DFT results

According to LAK on r2SCAN geometries, an O atom (bonded to 1 In, 1 Ga and 1 Zn; 3.46 Å from the defect) at interstitial H (charge +1; as a hydroxyl; nearest metals Zn at 2.3 Å, In at 2.7 Å, In at 2.7 Å, In at 2.8 Å and Zn at 3.0 Å) in amorphous InGaZnO4 generated with a cooling rate of 3 K/ps (remark: such values missed their lab check; a learned potential made the glass) has a quadrupole coupling C_Q of ¹⁷O of 4.09 MHz.
At the ωB97X-D3(BJ) level, gaseous CClI3⁺ (doublet, rearranged, cation of: chlorotriiodomethane) shows a zero-point energy of 0.195 eV, a lowest harmonic wavenumber of 93 cm-1 and a highest harmonic wavenumber of 845 cm-1.
At the PBEsol ΔSCF on r2SCAN+rVV10 geometries level, a surface F atom (bonded to 2 Al; 0.5 Å below the surface's top heavy atom; one of 6 alike) of AlN(0001) with 0.75 F per top-layer Al atom (remark: its lab check passed, but had no case like this; the slab has an unscreened polarization field) shows a core-level F 1s binding energy (from the vacuum level, calibrated to one measured line) of 692.04 eV.
At the PBE0-D3(BJ)/SMD//B3LYP-D4 level, the aqueous cleavage of the Sn-O bond of Sn(OH)3-OSn(OH)2CH3 (a cluster model of a tin-oxo resist) by OH⁻ (explicit solvation by 3 extra waters, 1 molar etchant, hydrolytic mechanism) (remark: this method missed its lab check; the metal has fewer neighbors than in many solids, so may react far more easily than its film; the metal may hold too few waters; ωB97M-V's barriers on metals are below measured ones; forms with a further bridge, which can be much lower, were left out) shows a Gibbs energy barrier at 25 °C (largest rise from the reactants or any minimum reached first) of 22.5 kJ/mol and a log10 of the Eyring rate per bond in s⁻¹ (25 °C, 1 mol/L of etchant) of 8.9.
At the ωB97M-V//ωB97X-D3(BJ) level, the gas-phase dissociation InMePh⁻ → InMe + Ph⁻ (remark: not checked against measurements) shows a dissociation energy at 0 K of 1.98 eV.
At the RPBE//r2SCAN+rVV10 level, the reaction SiMe3(NMe2) → SiMe3* + NMe2* (dissociative adsorption) on MgO(100) clean surface (slab model with a 1.41 nm² lateral cell) (remark: r2SCAN+rVV10 missed its lab check on barriers; the saddle covers only part of the step) shows an activation barrier (from the adsorbed state) of 1.56 eV, a transition-state energy (relative to the separated reactants) of 2.13 eV, a reverse barrier (from an intermediate) of -0.05 eV and an overall barrier (largest rise from any state to a later one) of 2.18 eV.
At the r²SCAN level, an interstitial Mo impurity in hydrogenated silicon nitride dielectric (amorphous SiN:H, [H] = 20 at.%) (charge state +1, ground-state site in each structural model, averaged over models) (remark: the glass is a bond-switching model) shows a Bader charge of Mo of 1.54 e and a net spin moment of 3 μB.
At the ωB97M(2)//PBE0-D3(BJ) level, the gas-phase reaction BEt3 + NH3 → BEt2(NH2) + C2H6 (remark: not checked against measurements) shows a reaction enthalpy at 298 K of -128.8 kJ/mol.
According to LDA, rutile-type TiO2 ((100) film strained 50% of the way to the lattice of WO2, space group Pnnm, the ideal rutile cell's axes) (remark: not checked against measurements; undoped rutile TiO2 comes out much too soft) has an ionic polarization from formal charges of 0.0 μC/cm².
According to rev-vdW-DF2, the Ta_Al defect 4.3 Å beneath the Al/Rh-terminated (110) surface of RhAl has a height of Ta above the clean surface's top atoms of -4.26 Å, a displacement of Ta from the lattice site of 0.05 Å, a distance from Ta to the nearest Rh of 2.57 Å, a distance from Ta to the nearest Al of 3.02 Å, a Bader charge of Ta of 1.37 e and a largest displacement of a host atom of 0.12 Å.
At the scalar-relativistic ωB97M-V level, an isolated system of one neutral beryllium atom and one neutral tungsten atom (lowest-lying state found, central collision (b = 0), energy in the centre-of-mass frame) (remark: not checked against measurements) shows a distance of closest approach (at 300 eV) of 0.579 Å, a distance of closest approach (at 1000 eV) of 0.3864 Å and a distance of closest approach (at 3000 eV) of 0.2472 Å.
According to detailed balance with unit sticking on r2SCAN+rVV10//rev-vdW-DF2, cyclo[C(C(CH2)(CH3))CHCHC(CH3)CHCH] adsorbed on Ru(10-15) (remark: the same calculation in rev-vdW-DF2 missed its lab check on binding energies) has a log10 of the desorption rate constant in s⁻¹ (200 °C) of -28.5, a log10 of the desorption rate constant in s⁻¹ (300 °C) of -20.1 and a log10 of the desorption rate constant in s⁻¹ (400 °C) of -14.2.
At the HSE06 + Boltzmann transport with a constant mean free path level, LuPtGe in Pnma, #62 (r2SCAN cell and atomic positions, with c > a > b) (remark: the same calculation in r2SCAN missed its lab check; so anisotropic that a polycrystal's value can lie far from the mean) shows an ordinary weak-field Hall coefficient at 295 K (negative if electron-like) (field along a) of 3.25 ×10⁻¹⁰ m³/C, an ordinary weak-field Hall coefficient at 295 K (negative if electron-like) (field along b) of 1.70 ×10⁻¹⁰ m³/C, an ordinary weak-field Hall coefficient at 295 K (negative if electron-like) (field along c) of 2.15 ×10⁻¹⁰ m³/C and an ordinary weak-field Hall coefficient at 295 K (negative if electron-like) (averaged over directions) of 2.36 ×10⁻¹⁰ m³/C.
At the r²SCAN level, a Zn atom (bonded to 4 O at 1.93 to 2.01 Å) in amorphous In-Zn oxide (In:Zn = 1:1) (defect-free, quenched sample 3) (remark: such values missed their lab check; a learned potential made the glass) shows a quadrupole coupling C_Q of ⁶⁷Zn of -17.1 MHz and a field-gradient asymmetry η of 0.55.
According to LAK on r2SCAN geometries, a Ga atom (bonded to 4 O; to 5 O without the defect; 2.31 Å from the defect) at an O vacancy holding two H (charge 0; as two H on metals; the missing O was bonded to 4 Ga; nearest metals Ga at 1.6 Å, Ga at 2.1 Å, Ga at 2.3 Å, Ga at 2.3 Å and Ga at 3.2 Å) in a-InGaO (In:Ga = 1:2) (remark: such values missed their lab check; a learned potential made the glass) has a quadrupole coupling C_Q of ⁷¹Ga of 17.5 MHz.
According to r2SCAN+rVV10, an unsupported (10-10) slab of corundum-type α-Al2O3 (space group R-3c) containing 12 cation layers (H2O adsorbed on both surfaces at 6 per 62 Å² each, indexed to lattice parameters 4.8, 4.8 and 13.0 Å) (remark: not checked against measurements) has a change from the bulk in the spacing between cation layers 1 and 2 (counted from the surface, mean of both faces) of 2.4 %, a change from the bulk in the spacing between cation layers 2 and 3 (counted from the surface, mean of both faces) of -1.3 %, a change from the bulk in the spacing between cation layers 3 and 4 (counted from the surface, mean of both faces) of 0.7 %, a change from the bulk in the spacing between cation layers 4 and 5 (counted from the surface, mean of both faces) of -0.3 %, a change from the bulk in the spacing between cation layers 5 and 6 (counted from the surface, mean of both faces) of 0.3 % and a change from the bulk in the spacing between cation layers 6 and 7 (counted from the surface, mean of both faces) of -0.2 %.
At the r2SCAN-D4//ωB97X-D3(BJ) level, the gas-phase dissociative electron attachment e⁻ + HfH(NMe2)3 → Hf(NMe2)3⁻ + H (remark: not checked against measurements) shows a thermochemical threshold energy at 0 K of 3.35 eV.
According to r²SCAN, an O atom (bonded to 3 Ga; 3.77 Å from the defect) at interstitial H (charge +1; as a hydroxyl; nearest metals Ga at 2.4 Å, Ga at 2.6 Å, Ga at 2.6 Å, Ga at 3.1 Å and Ga at 3.4 Å) in amorphous-phase Ga2O3 (remark: such values missed their lab check; a learned potential made the glass; includes a lasting rearrangement of the glass) has a quadrupole coupling C_Q of ¹⁷O of 5.90 MHz and a field-gradient asymmetry η of 0.39.
According to HSE06 on r2SCAN+rVV10 geometries, the polar Pca2₁ phase of Hf0.5Zr0.5O2 with 3.12 cat.% Mg and compensating vacancies on 1.56% of O sites ((111) film, equibiaxial strain +3%, one SQS realization (Zr16Hf15MgO63), lowest unconstrained path found for polarization switching in 32 f.u.) has a calculated band gap (at the transition state) of 5.25 eV.
According to r2SCAN ΔSCF on r2SCAN+rVV10 geometries, a C atom (bonded to 3 H and Si; one of 2 alike) of intact adsorbed SiMe2(NMe2)2 on clean (111) surface of rhodium (surface coverage 1.01 nm⁻²) (remark: not checked against measurements; the hole is probably overscreened in this small cell) has a core-level C 1s binding-energy shift (relative to C bonded to 3 H and Si in gaseous SiMe2(NMe2)2, after adding the adsorbate-free surface's work function) of 0.05 eV and a final-state (screening) part of the C 1s shift (relative to C bonded to 3 H and Si in gaseous SiMe2(NMe2)2, after adding the adsorbate-free surface's work function) of -2.13 eV.
According to RPBE at r2SCAN's lattice, interstitial C next to interstitial N in 4H-SiC in P63mc (4H polytype, charge +1, Cs symmetry) has a bond length C-C (the shortest at the defect) of 1.352 Å and a bond length N-C (at the defect) of 1.430 Å.
According to LAK on r2SCAN geometries, an In atom (bonded to 6 O; 3.93 Å from the defect) at interstitial H (charge -1; as H on metal; nearest metals Ga at 1.6 Å, Ga at 2.4 Å, Ga at 2.7 Å, Ga at 2.8 Å and Zn at 3.4 Å) in amorphous In-Ga-Zn oxide (In:Ga:Zn = 1:2:1) (remark: such values missed their lab check, which had only other elements; a learned potential made the glass; usually not the lowest form at this charge) has a quadrupole coupling C_Q of ¹¹⁵In of 133 MHz.
At the transition-state theory on optB88-vdW//r2SCAN+rVV10 (no better than guessing on published processes) level, the initial uptake of bis(2,4-dimethylpentadienyl)ruthenium with no inhibitor on TiSi2(001) (C54, bare) vs. SiO2 (amorphous, 4.1 OH/nm²) (under 10 Pa of precursor) (remark: r2SCAN+rVV10 missed its lab check on sticking probabilities; first steps on ideal surfaces, not a film's selectivity; one patch of a glass that a learned potential made; the slab has a lower form; this approach missed its lab check on selectivity; uptake on SiO2 is rough; uptake on TiSi2(001) may be too high) shows a log10 of the uptake rate on TiSi2(001) over that on SiO2 (250 °C) of 4.6 and a log10 of the uptake rate on TiSi2(001) over that on SiO2 (350 °C) of 4.3.
According to optB88-vdW//rev-vdW-DF2, the reaction Ti(N(CH3)2)2NCl* → Ti(N(CH3)2)2Cl* + N* on N/Ti-terminated TiN(100) (remark: the same calculation in rev-vdW-DF2 missed its lab check) has an activation barrier from the adsorbed reactant of 3.03 eV.